DFT results

compound	symmetry	case	functional	remark	mean density of states in a window of roughly ±0.2 eV centred on E$_F$ [states/eV per atom]
ScNiSn	Pnma	(100) surface, 13.2 Å film	GAM	-	0.766
Hf$_3$ZrC$_2$Sn$_2$ (11$\bar{2}$0)	P3m1, no. 156	5.0-Å-thick slab	DFT (r2SCAN)	doubtful	0.572
Pd$_5$Se (100)	C2/m, no. 12	3.8-Å-thick slab	hybrid DFT (HSE06)	-	0.603
Sr$_3$Cu$_2$Sn$_4$ (110)	C2/m, no. 12	8.5-Å-thick slab	DFT-PBEsol	-	0.676
HfZrTa$_2$Si$_2$	-	(100)-cut slab, thickness ~8 Å, V replacing the outermost Ta atoms	HISS	-	0.856
ZrPdAg	P6$_3$/mmc, no. 194	-	HSE12s	-	0.603
Y$_2$Pt$_6$Al (001)	C2/m, no. 12	12.0-Å-thick slab	DFT (r2SCAN)	-	0.434
MoNi2Zn	P4/mmm	(110) surface, 7.4 Å film	DFT-PBEsol	-	0.721
TaVB$_3$ (001)	Cmcm, no. 63	9.1-Å-thick slab	hybrid DFT (HSE06)	-	0.193
ZrAl$_2$Si (100)	I4/mmm, no. 139	5.7-Å-thick slab	MS-PBEl	doubtful	0.509
TaRu$_3$	P6$_3$/mmc, no. 194	-	DFT (r2SCAN)	-	1.135
Pt$_4$Cu (101)	I4/m, no. 87	9.8-Å-thick slab	DFT (r2SCAN)	-	1.332
Zr$_4$AlC$_2$Sb (11$\bar{2}$0)	P$\bar{6}$m2, no. 187	6.7-Å-thick slab	hybrid DFT (HSE06)	-	0.489
VIr8	-	(110) film, about 11 Å thick ({100} on the underlying cubic axes)	DFT-PBEsol	-	1.102
BaMg$_2$Au (11$\bar{2}$0)	R3m, no. 160	7.2-Å-thick slab	DFT (r2SCAN)	-	0.594
ScPd$_6$Sn$_2$	P$\bar{6}$2m, no. 189	-	DFT (r2SCAN)	-	0.270